Simulation summary

Crystal; Space group; Case; Functional; Result
Hf2TaSe6; C2/m; sheet, 2 layers; LDA; electronic DOS in a window of about ±0.2 eV centered on the Fermi energy 0.330 states/eV per atom
rhombohedral titanium molybdenum carbide TiMoC; R3m; Cr atom occupying a Mo lattice site (site 2 of 2), substitution level 1/8; MACE-MPA-0 (machine-learned potential); energy of substitution 0.42 eV
monoclinic vanadium boride VB3; C2/m; -; r2SCAN+rVV10; electronic DOS in a window of about ±0.2 eV centered on the Fermi energy 0.178 states/eV per atom
trigonal barium lanthanum palladium antimonide BaLaPd2Sb2; P-3m1; Pb atom occupying a Sb lattice site, substitution level 1/8; r²SCAN; electronic DOS in a window of about ±0.4 eV centered on the Fermi energy 0.403 states/eV per atom